Computed values

Ti4AlSiN2 (space group P-6m2, #187)
functional: r²SCAN+D3(BJ)
calculated E_gap: 0.00 eV

Ti3GaC (space group P4/mbm), (100) surface, 8.7 Å film
functional: HSE06
calculated E_gap: 0.00 eV